Computed values

We ran r2SCAN on an extra La atom in amorphous Ta4N (relaxed from the largest voids, mean over sites) (remark: this method missed its lab check; a learned potential made the glass; single hops understate the barrier to diffusion) and found that its minimum migration energy for one hop is 3.30 eV and its E$_{sol}$ at the TS of the minimum-barrier hop (vs. bulk La) is 5.37 eV.
When the etch step (*N)2(*NH)Si(NH2) + HF(g) → (*N)(*NH)SiF(NH2) + *NH (HF breaking the Si-N back bond (to *N)) on β-Si$_{3}$N$_{4}$(0001) with 6.0 × 10^14 cm⁻² NH$_{2}$ and 6.0 × 10^14 cm⁻² NH (surface unit cell of 1.50 nm²) is calculated with r2SCAN+rVV10, the zero-point correction to ΔE$_{r}$, infinitely separated reactants to product is 0.11 eV.
When an O atom (bonded to 2 In and 1 Ga; 3.31 Å from the defect) at an O vacancy holding two H (charge +2; as one H on metal and a hydroxyl; the missing O was bonded to 3 Ga; nearest metals Ga at 1.9 Å, Ga at 2.2 Å, Ga at 2.3 Å, In at 3.5 Å and Ga at 3.7 Å) in amorphous In-Ga-O with In:Ga = 1:5 is calculated with r2SCAN (remark: such values missed their lab check; a learned potential made the glass), the ¹⁷O QCC (C_Q) is 4.39 MHz and the EFG tensor asymmetry is 0.28.
When SiCl$_{4}$* → SiCl$_{3}$* + Cl* over Ni/Si-terminated NiSi(111) carrying 1.9 dmap/nm² (1.54 nm² cell, dmap: 1-dimethylamino-2-propoxide) is calculated with RPBE//rev-vdW-DF2 (remark: the layer has a lower arrangement that the search missed; DFT didn't follow the whole path), the E$_{TS}$ − E(gas-phase reactant) is 1.76 eV.
When the reaction O-H* + Sn(NMe2)4 → O-Sn(NMe2)3* + HNMe2 (first ligand exchange) on hydroxylated anatase TiO2(001), with 4.7 terminal OH per nm² (1.28 nm² cell) is calculated with rev-vdW-DF2//r2SCAN+rVV10 (remark: r2SCAN+rVV10 missed its lab check on barriers; a barrierless path may exist; a higher saddle may lie on the way; other bonds change too; the saddle covers only a later part of the step), the overall energy barrier including desorption (largest rise from any state to a later one) is 0.34 eV.
When breaking of the Si-H bond of SiF$_{3}$-H by OH⁻ ions accompanied by N(CH$_{3}$)$_{4}$⁺ in aqueous solution (3 more waters included explicitly, 1 mol dm⁻³ etchant with its components already associated, proceeds associatively) is calculated with ωB97M-V/C-PCM//B3LYP-D4 (remark: this method missed its lab check; in ωB97M-V/SMD it lies below a neighboring minimum, so is no barrier from that side), the free energy of the second transition state (formation of the Si–O bond) relative to the isolated reactants at 25 °C is -57.7 kJ mol⁻¹.
When a defect pair of lithium at an interstitial site and a boron substitutional in diamond-cubic germanium (Fd-3m, cubic) (lowest formation energy configuration for each q) is calculated with r2SCAN, the V$_{rel}$ (q = 0) is -14.3 Å^3, the strain derivative of the formation energy in charge state 0 under tensile biaxial strain in the (001) plane is 84 meV/%, the rate of change of the formation energy with uniaxial-stress tensile strain along [110], q = 0, lowest value over orientations is 36 meV/% and the dE_f/dε for uniaxial stress ∥ [110] (ε > 0 in tension, q = 0, max. over orientations) is 46 meV/%.
When the reaction Zr(DME)* + 4 F* → ZrF4(DME)(g) (DME = 1,2-dimethoxyethane) at the added Zr atom (originally bonded to 6 F) on β-ZrF$_{4}$(100) with one added ZrF$_{4}$ unit (surface unit cell of 1.54 nm²) is calculated with r2SCAN+rVV10 (remark: not checked against measurements), the desorption energy of the volatile etch product is 2.94 eV.
When Ni solute at the (11-23)[1-100] STGB in hcp Ru (solute coverage 1.21 atoms/nm²) is calculated with PBEsol (remark: the same calculation in r2SCAN missed its lab check), the segregation energy at the most favorable segregation site, referenced to the lowest-energy bulk Ru site (negative means segregation is favorable) is -0.41 eV.
When the reaction SiH3CH3* → SiH2CH3* + H* on Si-terminated CoSi2(111) precovered with 5.4 Co per nm² (1.12 nm² cell) is calculated with r2SCAN+rVV10//rev-vdW-DF2 (remark: the same calculation in rev-vdW-DF2 missed its lab check on clean surfaces' barriers; the saddle has no imaginary mode on a rigid slab; may include the slab's own magnetism; it binds differently on the clean surface; the top lies below the separated reactants or products), the difference in gas-referenced transition-state energy between the covered and clean surfaces (covered − clean) is -1.73 eV.
We ran HSE06-D3(BJ)//r2SCAN+rVV10 with a ωB97M-V cluster correction on the etch step (*O)3SiF + ClF3(g) → (*O)2SiF2 + *OClF2 (ClF3 breaking the Si-O back bond) on a-SiO$_{2}$ with F at an areal density of 4.1 × 10¹⁴ cm⁻² (at the Si atom initially bonded to one F (1.56 Å) and three O (1.61, 1.62, 1.64 Å), 1.64 Å bond cleaved, 1.45 nm² surface cell) (remark: r2SCAN+rVV10 missed its lab check on barriers; a lower path may exist; one patch of a glass that a learned potential made; one site of one small amorphous model; the surface is metastable, as it has a lower form) and found that its E$_{act}$ (adsorbed reactants → TS) is 1.05 eV, its transition-state energy minus the sum of the isolated reactant energies is 0.66 eV, its reverse barrier is 1.82 eV and its largest energy rise from any state to a later one on the reaction profile (overall barrier) is 1.05 eV.
We ran r2SCAN on r2SCAN+rVV10 geometries on a surface Hf atom (bonded to 5 O, and to F of the adsorbate; 0.8 Å below the adsorbate-free surface's top heavy atom) beside reacted F2 (split into 2 × F (on Hf)) on bare monoclinic HfO2(001) (coverage 0.95 per nm²) (remark: the surface is metastable, as it has a lower form; other products may be lower) and found that its Hf Bader charge (ground state) is 2.64 e and its QTAIM charge of Hf in the presence of the core hole, including the hole's charge is 2.81 e.
When H$_{2}$O* → OH* + H* on the Al-terminated NiAl(100) surface is calculated with harmonic transition-state theory on RPBE//rev-vdW-DF2, the log10 of the rate constant of the forward reaction in s⁻¹ at 200 °C is 10.6, the log10 of the rate constant of the forward reaction in s⁻¹ at 300 °C is 10.9, the log10 of the rate constant of the forward reaction in s⁻¹ at 400 °C is 11.2, the lg(k$_{rev}$/s⁻¹) at 300 °C, site-normalised, unit coverages is -1.7 and the reactive sticking coefficient at 300 °C (log10) is -0.5.
When the Langmuir–Hinshelwood step IrH(CO)$_{4}$* + O* → IrH(CO)$_{3}$* + CO$_{2}$* on the (111) surface of Ir precovered with 7.4 O per nm² (1.61 nm² surface supercell) is calculated with rev-vdW-DF2 (remark: this method missed its lab check on clean surfaces' barriers; an adsorbed state may be short-lived; the barrier may be too low, as DFT didn't follow the whole path; DFT didn't follow the whole path; an earlier saddle may be higher), the activation barrier from reactants adsorbed at infinite separation is 0.67 eV.
When a hydroxyl's O at interstitial H (charge +1) in amorphous In-Ga-O with In:Ga = 1:2 is calculated with LAK ΔSCF on r2SCAN geometries (remark: a learned potential made the glass; some sites aren't minima in HSE06; some sites include a lasting rearrangement of the glass), the site-to-site variation (1σ) in the O 1s core-level shift across 32 sites is 0.41 eV.
We ran optB86b-vdW on an antiparallel bilayer of H-WTe2 on SnS2 in AbC BaB stacking (bottom-up stacking notation, uppercase anions, strained into a commensurate 1×1 cell) (remark: not checked against measurements; rough, as the gap is nearly or fully closed) and found that its VBM energy with the top-side vacuum level set to zero is -4.929 eV and its E$_{CBM}$ − E$_{vac}$ (top side) is -4.948 eV.
We ran r2SCAN+rVV10 on a vacuum-separated Hf$_{0.5}$Zr$_{0.5}$O$_{2}$ (001) slab containing 6 cation planes and constructed from the non-centrosymmetric orthorhombic structure (space group Pca2_1) (polar c axis, alternate Hf and Zr layers, 1 × 2 in-plane cell, OH⁻/H⁺ passivation (2 of each, OH⁻ on the positive face, H⁺ on the negative face), 1 Mg-for-Hf substitution and 1 O vacancy per 53 Å² cell, dopants in the outermost cation plane at the negative face) (remark: not checked against measurements; includes a lasting rearrangement of the host) and found that its ECN_av(Mg) is 4.8, its mean Mg bond distance is 2.045 angstrom, its average net Bader charge per Mg atom is 1.70 e, its shortest Mg–V_O distance is 2.47 angstrom and its average change in the vectors between bonded atoms far from any dopant is 0.01 angstrom.
When HfO$_{2}$ (orthorhombic, Pca21, polar) with 3.12% of the anions replaced by N and 3.12% by F (stress-free Hf$_{32}$O$_{60}$N$_{2}$F$_{2}$ supercell, uniform polarization switching with interchange of the polar and nonpolar layers) is calculated with r2SCAN (remark: the same calculation in r2SCAN+rVV10 missed its lab check; another path to the same state is lower; real films switch at far lower fields), the intrinsic switching field from the maximum slope of the energy path, forward is 17.0 MV/cm and the E$_{c}$,int from the path's maximum slope, backward direction is 7.9 MV/cm.
When F-decorated O vacancy near the interface of amorphous HfO$_{2}$ on amorphous InGaZn$_{4}$O$_{7}$ (within non-crystalline HfO$_{2}$, 0.2 Å from interface no. 1) is calculated with HISS (remark: one site in one model; the defect moves or rebonds away from this site; a lower structure may be missing; its depth differs with its charge; not checked against measurements), the energy released on binding a free F atom, with the Fermi level at the valence-band maximum of amorphous InGaZn$_{4}$O$_{7}$ is 1.10 eV, the F binding energy with E$_{F}$ at midgap of a-InGaZn$_{4}$O$_{7}$ (free-atom reference, positive = bound) is 2.80 eV and the binding energy with respect to atomic F (positive = exothermic binding) at E$_{F}$ = E$_{C}$ of amorphous InGaZn$_{4}$O$_{7}$ is 4.50 eV.
We ran r2SCAN on a free-standing 0.79 nm diameter [0001] nanowire of Ta2N (P-3m1) (18 atoms per repeat, as Ta12N6, 300 K, current along the wire) (remark: not checked against measurements; magnetic here, unlike the bulk, perhaps spuriously; very sensitive to the Fermi level) and found that its ballistic conductance G$_{b}$ with E$_{F}$ shifted by -0.2 eV is 1.17 G₀, its ballistic conductance G$_{b}$ with E$_{F}$ shifted by -0.1 eV is 1.01 G₀, its ballistic conductance G$_{b}$ with E$_{F}$ shifted by +0.1 eV is 0.777 G₀ and its ballistic conductance G$_{b}$ with E$_{F}$ shifted by +0.2 eV is 1.16 G₀.
We ran r2SCAN on an In atom (with a share of the trapped electrons; neighbours O at 2.11 and 2.16 Å; nearest metal Ga at 3.18 Å; 2.97 Å from the defect) at interstitial H (charge -1; as a hydroxyl; nearest metals Ga at 2.3 Å, Zn at 2.4 Å, In at 3.0 Å, Ga at 3.1 Å and In at 3.1 Å) in amorphous In-Ga-Zn oxide (In:Ga:Zn = 1:1:2) (remark: such values missed their lab check, which had only other elements; a learned potential made the glass; it may ionize in a larger cell; metals trap two of the electrons, and in HSE06 such forms are almost never as stable as charge +1; the sign means little, as η is near 1) and found that its ¹¹⁵In C_Q is 424 MHz and its EFG tensor asymmetry is 0.92.
We ran HSE06 on r2SCAN geometries on an O atom (bonded to 2 In, 1 Ga and 1 Zn; 3.12 Å from the defect) at an O vacancy (charge +2; the missing O was bonded to 2 Ga and 2 Zn; nearest metals Ga at 2.1 Å, Zn at 2.2 Å, Zn at 2.3 Å, Ga at 2.4 Å and In at 3.4 Å) in amorphous InGaZnO$_{4}$ cooled from the melt at 3 K/ps (remark: such values missed their lab check; a learned potential made the glass) and found that its ¹⁷O QCC (C_Q) is -2.60 MHz.
We ran HSE06 (relaxed in HSE06) + transition-state theory with r2SCAN prefactors on hydrogen interstitial defect in amorphous In-Ga-Sn oxide of metal composition In:Ga:Sn = 4:1:1 (155-atom cell, configuration 4) (remark: a learned potential made the glass; the activation energy is too high, to judge by measurements on In-Ga-Zn oxides) and found that its activation energy for defect diffusion (charge +1, 100–400 °C) is 1.49 eV and its log10 of the frequency factor D$_{0}$ for diffusion in cm²/s, charge +1, 100–400 °C is -0.7.
When inward diffusion of F at the Al/Ru-terminated RuAl(110) surface (the most weakly bound atom of an adsorbed layer of 5.3 F atoms/nm² (4 per cell), with the others left on the surface, from its most stable site on the surface to that up to 2.15 Å deep) is calculated with rev-vdW-DF2 + harmonic transition-state theory (remark: not checked against measurements), the log₁₀[k(200 °C)/s⁻¹] is -30.4, the log₁₀[k(300 °C)/s⁻¹] is -23.0 and the log₁₀[k(400 °C)/s⁻¹] is -17.8.